The reaction O-H* + Ru(tmm)(CO)3 → O-Ru(CO)3(tmm·H)* (Ru(tmm)(CO)3 = tricarbonyl(trimethylenemethane)ruthenium) at a full inhibitor layer of trimethoxy(propyl)silane (bound by Si(nPr)(OMe)3 + H* → SiC5H13O2* + CH4O; 2.8 per nm²) on a-SiO2 (4.1 OH/nm²) (1.45 nm² cell, gas at 10 Pa) was studied in transition-state theory on ωB97M-V//r2SCAN+rVV10 (remark: not checked against measurements; an upper limit; from a constrained structure, not a true saddle; one patch of a glass that a learned potential made; the final products' energy is unknown; the slab has a lower form; the true top may be higher; with estimated vibrations), where its base-10 logarithm of the per-site net rate in s⁻¹ at 150 °C, assuming no competing reactions equals -20.6, its base-10 logarithm of the per-site net rate in s⁻¹ at 250 °C, assuming no competing reactions equals -17.0 and its base-10 logarithm of the per-site net rate in s⁻¹ at 350 °C, assuming no competing reactions equals -14.5.